Computed values

Q: What does PBEsol give for Al_Si (next to 3 Ge and 1 Si) in rhombohedral Sn4GeSi3 (space group R3m) (1-in-12 doping, with +1% equibiaxial strain parallel to (0001))?
A: The lattice constant a is 4.266 Å, the lattice constant c is 42.29 Å, the mean distance from the doped site to its 4 nearest neighbours is 2.527 Å and the change in volume per atom is 0.573 %.

Task: estimate the LDA result for orthorhombic Ir2NiSi6 (space group Immm).
Answer: lattice constant a 3.914 Å, lattice constant b 5.587 Å, lattice constant c 11.81 Å, density 7.865 g/cm³, mean distance to the nearest neighbour 2.361 Å and shortest distance between two atoms 2.332 Å

Task: estimate the PBE result for monoclinic InGa2Sb3 (space group Cm).
Answer: lattice constant a 7.780 Å, lattice constant b 13.48 Å and lattice constant c 4.501 Å

Task: estimate the PBE result for orthorhombic SnPN3 (space group Amm2).
Answer: lattice constant a 3.028 Å, lattice constant b 5.506 Å, lattice constant c 8.463 Å, density 4.513 g/cm³, mean distance to the nearest neighbour 1.735 Å and mean distance from Sn to its 5 nearest neighbours 2.089 Å

Task: estimate the PBEsol result for Sc substituting for Zr (site 2 of 2) in Zr3MoC4 (space group C2/m) (8.33% Sc).
Answer: lattice constant a 10.72 Å, lattice constant b 3.229 Å, lattice constant c 5.592 Å, mean distance from the doped site to its 6 nearest neighbours 2.289 Å and change in volume per atom -0.398 %

Task: estimate the PBE result for W_Nb in monoclinic Ta2NbC3 (space group C2/m) (1 of 5 replaced).
Answer: lattice constant a 5.477 Å, lattice constant b 9.494 Å, lattice constant c 3.162 Å, mean distance from the doped site to its 6 nearest neighbours 2.228 Å and change in volume per atom -0.498 %

Q: What does PBEsol give for F_O in vanadium dioxide(R) (dopant: F, 6.25%)?
A: The lattice constant a is 4.544 Å, the lattice constant c is 2.832 Å, the mean distance from the doped site to its 3 nearest neighbours is 2.104 Å and the change in volume per atom is 1.371 %.

Q: What does PBE give for VWMoSi6 (space group Fmm2)?
A: The lattice constant a is 4.526 Å, the lattice constant b is 7.853 Å, the lattice constant c is 13.56 Å, the density is 6.878 g/cm³, the mean distance to the nearest neighbour is 2.588 Å and the shortest distance between two atoms is 2.577 Å.